NbMo<sub>2</sub>Si<sub>6</sub> (C222); DFT-r2SCAN; density of states at the Fermi level 0.25 per eV per atom
C<sub>15</sub>H<sub>16</sub>FeO<sub>2</sub> (P2<sub>1</sub>); r²SCAN+rVV10; average Bader volume of Fe 10.1 Å3; average Bader volume of H 6.5 Å3; average Bader volume of C 9.6 Å3; average Bader volume of O 16.6 Å3
Sr<sub>2</sub>LaCu<sub>3</sub>O<sub>7</sub> (Pmmm); DFT-r2SCAN; Sr 4d contribution to N(E<sub>F</sub>) in states per eV per Sr atom 0.012; La 5d contribution to N(E<sub>F</sub>) in states per eV per La atom 0.010; La 4f contribution to N(E<sub>F</sub>) in states per eV per La atom 0.012; Cu 3d contribution to N(E<sub>F</sub>) in states per eV per Cu atom 0.34; O 2p contribution to N(E<sub>F</sub>) in states per eV per O atom 0.17
Li2BaSnSe4 (I-42m); r²SCAN+rVV10; hole effective mass in the ab plane 0.64 m0; effective hole mass along the crystallographic c axis 1.6 m0